PbZnSeTe (R3m)
functional: MACE-MPA-0 (machine-learned potential)
volume per atom: 30.7 Å3/atom

double perovskite Eu₂HoTaO₆
functional: PBE+U
unit-cell parameter a: 5.829 Å
b-axis lattice constant: 5.919 Å
lattice parameter c: 10.11 Å
lattice parameter β (conventional cell): 125.0 °